DFT results

Formula	Symmetry	Case	Method	Remark	Result	observed
In4Sn3O12	P1, #1	-	GGA-PBEsol	-	volume 12.2 Å³ per atom	-
Pd2Ag5	C2/c, #15	-	v2-sregTM	-	density of states within about 0.4 eV of the Fermi level 0.293 states/eV per atom	-
Al3Sc6InGa2N12	P-1, #2	-	r²SCAN+rVV10	-	hole mass (harmonic mean over directions) 0.647 m_e	-
ordered Sc2Hf1.5Zr1.5Co2	P-1, #2	-	r²SCAN	-	mean distance from Hf to its 3 nearest neighbours 2.598 Å	-
Mg3SSe2(0 0 1) surface	Immm, #71	11.4 Å thin film	r²SCAN+D4	-	ionization potential 5.22 eV	-
Sn3Si6C	Imm2	(010) surface, 5.9 Å film	GGA-PBEsol	-	density of states within about 0.2 eV of the Fermi level 0.350 states/eV per atom	-
kyanite (Al2SiO5)	P-1, #2	Pt on the Al site (PtAl) (site 4 of 4), site fraction 1/8	r²SCAN	-	net spin moment of the cell 1 μB; largest spin moment on one atom 0.577 μB	-
ordered In0.25Ga0.375Al0.375P	Pm, #6	Cd on the In site (CdIn) (site 1 of 2), site fraction 1/4	SevenNet-l3i5 (machine-learned potential)	-	substitution energy 0.56 eV	-
V	Pm-3n	(001) surface, 11.2 Å film	CHGNet 0.3.0 (machine-learned potential)	-	surface energy 2.20 J/m²	V (bcc, Im-3m): mean surface energy = 2.5 J/m²
Pd9CuIn2	P4/mmm, #123	neutral Cu-on-In antisite (CuIn), 24 atoms per supercell	r²SCAN	-	density of states within about 0.4 eV of the Fermi level 0.842 states/eV per atom	-
Sc4RhAu2Ag(10-10) surface	R-3m, #166	6.8 Å thin film	N12	-	work function 3.09 eV	-
ordered Ga0.75Al0.25Se0.5S0.5	P3m1, #156	neutral Ga-on-Se antisite (GaSe) (site 1 of 2), 32 atoms per supercell	GGA-PBEsol	doubtful: the moment doesn't fit the electron count, so bands are partly filled on this k-mesh	net spin moment of the cell 0.556 μB; largest spin moment on one atom 0.075 μB	-
ZrNbRuC	P-6m2, #187	-	HSE	doubtful: it includes the strain energy of another functional's geometry	energy of formation -0.52 eV per atom	-
Mn2CoO6	-	Fe on the Mn site (FeMn) in a sheet, site fraction 1/8	r²SCAN	-	net spin moment of the cell 27 μB; largest spin moment on one atom 2.679 μB	-
Zr2PdGe2	P4/mbm	neutral Ge-on-Pd antisite, 30-atom cell	r²SCAN	-	density of states within about 0.4 eV of the Fermi level 0.429 states/eV per atom	-
TiIrCoSi(1 1 0) surface	F-43m, #216	10.4 Å thin film	GGA-PBEsol	not the ground state	surface energy 1.78 J/m²	-
Pt5InBi	P4/mmm	-	WC	-	density of states within about 0.4 eV of the Fermi level 0.403 states/eV per atom	-
V2CS2	P-3m1	sheet, 1 layer	r²SCAN	doubtful: it includes the strain energy of another functional's geometry	energy of formation -0.88 eV per atom	-
CaY2Te3	P-3m1, #164	-	GGA-PBEsol	-	density of states within about 0.2 eV of the Fermi level 0.386 states/eV per atom; shear modulus (Hill average) 24.14 GPa; Young's modulus (Hill average) 63.35 GPa; elastic constant C11 86.90 GPa; elastic constant C12 35.88 GPa; elastic constant C13 45.62 GPa	-
ZnGa2Se4	P-42m, #111	-	HSE	-	calculated widest gap near the Fermi level 2.149 eV; calculated gap between filled and empty levels 2.149 eV	ZnGa2Se4 (phase not stated): band gap = 2.2 eV (298 K, approximate)
Hf2Fe3Sn	P63/mmc, #194	-	r²SCAN+rVV10	-	density of states within about 0.4 eV of the Fermi level 0.571 states/eV per atom; spin polarisation near the Fermi level -6.87 %; largest spin moment on one atom 2.360 μB	-
Rb2LiRhBr6	P-3m1	(10-10) surface, 12.6 Å film	HSE	-	electron affinity 3.25 eV	-
Ti2Ru3Ga	P-3m1	-	GGA-PBEsol	without LO-TO splitting	top optical phonon 293 cm⁻¹	-
Au2Zn2In	I4/mmm, #139	Pb on the In site (PbIn), site fraction 1/5	r²SCAN+SOC	-	density of states within about 0.4 eV of the Fermi level 0.300 states/eV per atom	-